Calculated properties

crystal; symmetry; case; method; remark; result
rhombohedral CsClF6; R-3m; +2% strain applied along the [11-20] axis; r²SCAN; -; "density ρ 3.250 g/cm^3; ⟨dNN⟩ 1.975 Å; distance from chlorine to the closest atom in its first coordination shell 1.794 Å; maximum first-shell Cl–neighbour separation r_max 1.798 Å"
tetragonal AlTlBi2; I-42d; -; r²SCAN+SOC; -; E_f 0.09 eV/atom
orthorhombic Y2NiZnSi2; Pmm2; under an applied pressure of 7.5 GPa; r²SCAN; -; computed Eg 0.00 eV
cubic Rb2CaZnF6; Fm-3m; -; PBEsol+D3; -; volume 15.4 Å^3/atom
trigonal BaPtWO6; P312; -; HSE06; -; E_f -1.86 eV/atom
rhombohedral magnesium metastannate (MgSnO3); R-3c; -; r²SCAN; -; "lowest zone-center optical phonon frequency (negative if imaginary) -217.7 1/cm; ε∞ (isotropic average) 3.716; n_avg (long-wavelength limit, mean over directions) 1.928; extraordinary minus ordinary refractive index 0.035"
monoclinic FeNi2Te4; C2/m; -; r²SCAN; -; E_f -0.06 eV/atom
tetragonal MgRuAs; P4/nmm; -; r²SCAN; -; computed Eg 0.00 eV
orthorhombic Hg2CdTe3; Imm2; -; r²SCAN+SOC; doubtful: it includes the strain energy of another functional's geometry; E_f -0.34 eV/atom
tetragonal ordered Mg0.25Hg0.5Zn0.25S; I-42m; -; PBEsol; doubtful; low-frequency dielectric constant 13.4
L12 NbRh3; -; +3% biaxial strain parallel to (110); r²SCAN; -; lowest zone-center optical phonon frequency (negative if imaginary) 99.72 1/cm
tetragonal AlYSn2; I4/mmm; at the lattice parameters of MgYSn2; optB88-vdW; -; computed Eg 0.00 eV
WMo6; R-3m; -; HSE06; -; computed Eg 0.00 eV
TiIrPt2; P4/mmm; -; SOGGA; -; computed Eg 0.00 eV
TiAuZn; P63/mmc; -; MACE-MPA-0 (machine-learned potential); -; lowest zone-center optical phonon frequency (negative if imaginary) -49.63 1/cm
Au3Pd2; Immm; -; HSE06; -; volume 16.5 Å^3/atom